monoclinic hafnia, complex of substitutional Lu on the Hf site and substitutional Zr on the Hf site, charge 0, spin 1/2, about C1 symmetry, nucleus: Lu with 7 O at 2.14 to 2.33 Å, part of the defect, 2.25 Å from the atom with the most spin | HSE (remark: the isotropic part lacks core polarization) | smallest in absolute value of the three ¹⁷⁵Lu principal hyperfine couplings -30.7 MHz | principal ¹⁷⁵Lu hyperfine value (middle in size) -32.1 MHz | principal ¹⁷⁵Lu hyperfine value (largest in size) -34.6 MHz